Calculations on the point defect In_Co (site 2 of 2) in Co2B2O5 (cobalt pyroborate) in P-1, no. 2 (substituted fraction x = 1/8) with r²SCAN (remark: doubtful) yield a theoretical largest gap near EF of 0.527 eV.